compound, symmetry, system, functional, E_vac − E_VBM at the G0W0 level [eV], electron affinity from one-shot GW [eV]
aluminum titanate, P-1, (210) surface plane, "G0W0@r2SCAN, with the vacuum from r2SCAN", 9.25, 3.26